## CuAu-ordered GaAlAs2 (P-4m2), interstitial N, an ordered alloy
DD-RSH-CAM results
remark: a lower state may be missing; this method missed its lab check
highest stable charge: 1 e
lowest stable charge: -1 e

## bare tungsten(110), reaction Hf(NMe2)4 → Hf(NMe2)3* + NMe2* (Hf(NMe2)4 = tetrakis(dimethylamido)hafnium) at a full inhibitor layer of 1-hexyne (bound by BuCCH → C6H9* + ½ H2; 5.4 per nm²), 1.48 nm² of surface per supercell
optB88-vdW//r²SCAN+rVV10 results
remark: not checked against measurements; from a constrained structure, not a true saddle
transition-state energy (relative to the separated reactants): 5.19 eV
activation barrier (from the adsorbed state): 6.04 eV
shift of the transition-state energy by the inhibitor (inhibited less uninhibited surface, each at its best site): 8.16 eV

## alpha-quartz SiO2, germanium–nitrogen complex (Ge_{Si}–N_{O}), q = 0, S = 1/2, approximately C1 symmetry
HSE06 hybrid DFT results
net spin on all the Ge atoms: 0.00 electrons
net spin on all the N atoms: 0.90 electrons
net spin on all the O atoms: 0.09 electrons
net spin on all the Si atoms: 0.01 electrons

## gaseous SeBr(NH2)⁻, doublet, in loosely held pieces, anion of: amidobromoselenium
ωB97X-D3(BJ) results
Se-Br distance: 4.817 Å
Se-N distance: 1.764 Å

## InSb-I, copper interstitial
r²SCAN+rVV10 with HSE06 band edges + a hydrogenic model with r²SCAN's band mass results
remark: an unsure finite-size correction; a lower state may be missing; spin-orbit coupling matters here, and is left out; less sure for a partly filled d or f shell; this method missed its lab check
transition level above valence band (+1/0): 0.36 eV
transition level below conduction band (+1/0): 0.00 eV

## As1 Ga1 (F-43m, No. 216), shear plane (111), shear direction [11-2], isotropic tension held at 2 GPa, remaining stresses relaxed, with the hydrostatically expanded crystal as the stress and strain reference
r2SCAN meta-GGA results
shortest Ga-As distance (among the unstrained crystal's neighbours, at the highest stress): 2.46 Å
longest Ga-As distance (among the unstrained crystal's neighbours, at the highest stress): 2.60 Å

## baddeleyite-type HfO2, tungsten interstitial, charge +1, spin 1/2, about C1 symmetry, nucleus: Hf with 7 O at 2.10 to 2.26 Å and 1 W at 2.84 Å, 2.84 Å from the atom with the most spin
DD-PBE0 on HSE06 geometries results
remark: hardly checked against measurements for such a metal; the isotropic part lacks core polarization
isotropic ¹⁷⁷Hf hyperfine coupling a: -5.54 MHz
axial ¹⁷⁷Hf hyperfine coupling b (A∥ = a + 2b): -0.41 MHz

## bare Ru(0001), reaction [CH3O3S]* + Ru(tmm)(CO)3 → [CH3O3S]Ru(tmm)(CO)2* + CO (Ru(tmm)(CO)3 = tricarbonyl(trimethylenemethane)ruthenium) at a full inhibitor layer of methanesulfonic acid (bound by MeSO3H → CH3SO3* + ½ H2; 5.7 per nm²), 1.57 nm² cell, gas at 10 Pa
transition-state theory on r²SCAN+rVV10 results
remark: not checked against measurements; a product has no bond to the surface, and might desorb; an unconfirmed saddle; with estimated vibrations
log10 of the net rate per site in s⁻¹, ignoring competing reactions (150 °C): -15.4
log10 of the net rate per site in s⁻¹, ignoring competing reactions (250 °C): -12.7
log10 of the net rate per site in s⁻¹, ignoring competing reactions (350 °C): -10.8

## S substituting for Ni at the (111) twin boundary in MnP-type NiSi, 0.88 solute atoms per nm²
DFT (PBEsol) results
remark: not checked against measurements
segregation energy from the same sort of site in bulk NiSi (negative if bound) (most stable site): -1.56 eV

## wurtzite InN (P63mc, No. 186), tin substitutional on indium, +1 charge state, 1 × 10²⁰ defects per cm³, excluding scattering by free carriers, isotropic average
PBEsol (partly with r²SCAN force constants) + T-matrix and Boltzmann transport results
remark: the same calculation in r2SCAN missed its lab check on dopants that give free carriers; the defect's scattering is probably a little low; the host's gap nearly or wholly closes in this functional
reduction of the lattice thermal conductivity at 300 K: 16 %
added thermal resistivity at 300 K: 1.7 m K/kW

## TaC(001)/m-HfO2(001)/TaC(001) stack with an interstitial N, interface #1, 2.0 Å from the electrode's outermost atomic layer, 7.5×10¹³/cm²
HSE06 hybrid DFT results
remark: one site in one model; the defect moves or rebonds away from this site; not checked against measurements
formation energy at the electrode's Fermi level (against N2 molecules): -1.82 eV

## bare copper(111), reaction Ru(EtCp)2 → C14H17Ru* + H* (by C-H scission; Ru(EtCp)2 = bis(ethylcyclopentadienyl)ruthenium) at a full inhibitor layer of hexafluoroacetylacetone (enol) (bound by Hhfac → C5HO2F6* + ½ H2; 2.7 per nm²), 1.48 nm² surface unit cell, gas-phase pressure of 10 Pa
transition-state theory on optB88-vdW//r²SCAN+rVV10 results
remark: not checked against measurements; the inhibitors move aside, over an unknown barrier; with estimated vibrations
Arrhenius activation energy of the reaction from the adsorbed state (250 °C): 1.45 eV
log10 of the rate constant of the reaction from the adsorbed state in s⁻¹ (250 °C): -0.1
log10 of the reverse rate constant in s⁻¹ (250 °C): 8.4
log10 of the reaction probability per collision (250 °C): -11.9

## CH2CH(ads) → CH2C(ads) + H(ads) on CoAl(110) with mixed Al/Co termination
rev-vdW-DF2 results
remark: not checked against measurements
reaction energy (each species adsorbed separately): -0.51 eV

## NiCl2(10-14) facet, top Ni atom (originally bonded to 5 Cl) carrying 2 OH (the surface has 2 Cl fewer), periodic surface cell, 1.44 nm² in area
r²SCAN+rVV10 results
Bader charge of the Ni atom: 1.20 e
total Bader charge of the ligands: -1.21 e
outward displacement of the Ni atom: -0.24 Å
length of the Ni atom's shortest bond to the surface: 2.29 Å
number of the Ni atom's remaining bonds to the surface: 3

## initially bare Al(110), after adsorbing 13.3 Cl per nm², reaction 1/2 Cl2(g) → Cl(surface), 0.90 nm² cell
r²SCAN+rVV10 results
remark: this method missed its lab check; a rebuilt layer, which a real surface needn't reach
mean reaction energy (from zero up to this coverage): -2.41 eV
mean reaction energy (from 8.9 per nm² up to this coverage): -2.28 eV

## w-AlN, erbium substitutional on aluminum, direction-averaged, at a neutral defect density of 1e20 cm^-3
r²SCAN + T-matrix and Boltzmann transport results
remark: this method missed its lab check
lattice thermal conductivity at 300 K (free paths limited by boundaries to 20 nm): 29.1 W/(m K)
lattice thermal conductivity at 300 K (free paths limited by boundaries to 100 nm): 58.7 W/(m K)
lattice thermal conductivity at 300 K (free paths limited by boundaries to 1000 nm): 84.5 W/(m K)

## amorphous In-Zn oxide (In:Zn = 1:3), In atom (bonded to 5 O; 3.84 Å from the defect) at an O vacancy (charge 0; the missing O was bonded to 2 In and 2 Zn; nearest metals In at 1.7 Å, Zn at 2.3 Å, In at 2.5 Å, Zn at 2.6 Å and Zn at 3.1 Å)
r2SCAN meta-GGA results
remark: not checked against measurements; a learned potential made the glass; it may ionize in a larger cell; includes a lasting rearrangement of the glass; with the core hole its sign may differ
initial-state In 1s binding-energy shift (relative to its element's mean in the defect-free film): -0.10 eV
initial-state In 1s binding-energy shift (relative to the same atom without the defect): -0.20 eV

## the reaction Hf(HN(CH3)2)(N(CH3)2)2(NH)* → Hf(N(CH3)2)2(NH)* + HN(CH3)2* on Hf/N-terminated HfN(100)
RPBE//rev-vdW-DF2 results
remark: this method puts whole depositions too far uphill; the program warned about an electronic state
reaction energy (each species adsorbed separately): 0.18 eV

## elementary step SiBrCl3* → SiBrCl2* + Cl* on the Si-terminated (210) surface of TiSi (cell with b < c < a)
r²SCAN+rVV10//rev-vdW-DF2 results
remark: not checked against measurements
reaction energy (each species adsorbed separately): -1.63 eV

## adlayer of iPr-amd on Si-terminated CoSi2(111), 1.49 nm² cell, iPr-amd: N,N'-diisopropylacetamidinate
optB88-vdW//rev-vdW-DF2 results
remark: not checked against measurements
mean formation energy per adsorbate (0.7 per nm², against CH4(g), NH3(g) and H2(g)): 5.13 eV
mean formation energy per adsorbate (1.3 per nm², against CH4(g), NH3(g) and H2(g)): 5.14 eV
mean formation energy per adsorbate (2.0 per nm², against CH4(g), NH3(g) and H2(g)): 5.53 eV
mean formation energy per adsorbate (2.7 per nm², against CH4(g), NH3(g) and H2(g)): 6.10 eV

## Hf5 Ir3 (P63/mcm, No. 193), structure optimized with r2SCAN
PBEsol + Boltzmann transport with a constant mean free path results
remark: not checked against measurements
transverse orbital magnetoresistance Δρ/ρ (averaged over three axes, with field times mean free path at 100 T nm): 5.6 %
transverse orbital magnetoresistance Δρ/ρ (averaged over three axes, with field times mean free path at 1000 T nm): 100 %
longitudinal orbital magnetoresistance Δρ/ρ (averaged over three axes, with field times mean free path at 100 T nm): 2.9 %
longitudinal orbital magnetoresistance Δρ/ρ (averaged over three axes, with field times mean free path at 1000 T nm): 35 %

## the reaction CCHCHCHCHC* → CHCHCHC* + CHC* on Si-terminated C54-TiSi2(111)
optB88-vdW//rev-vdW-DF2 results
remark: the same calculation in rev-vdW-DF2 missed its lab check; the barrier may be far too high, as the path may not begin at the reactant's lowest pose
activation barrier from the adsorbed reactant: 1.16 eV

## wurtzite GaN (P63mc), interstitial H next to interstitial N, charge +1, spin 1/2, about C1 symmetry, nucleus: N with 1 N at 1.34 Å and 2 Ga at 1.91 to 1.92 Å, part of the defect and with the most spin
DD-PBE0 on HSE06 geometries results
isotropic ¹⁴N hyperfine coupling a: 25.8 MHz
axial ¹⁴N hyperfine coupling b (A∥ = a + 2b): 33.8 MHz
quadrupole coupling eQVzz/h of ¹⁴N: -3.58 MHz
net spin on the atom (in its Voronoi cell): 0.634 electrons

## Sc- and Ta-codoped o-HfO2 (Pca2₁), Sc at 12.5% and Ta at 12.5% of the cation sublattice, fully relaxed, one Hf24Sc4Ta4O64 special quasirandom structure (SQS), single-domain, x_1 along the long axis and x_3 along P, with P referenced to fluorite
DFT-LDA results
remark: not checked against measurements
elastic constant C11: 416 GPa
elastic constant C22: 410 GPa
elastic constant C33: 395 GPa
elastic constant C23: 136 GPa
elastic constant C13: 127 GPa
elastic constant C12: 165 GPa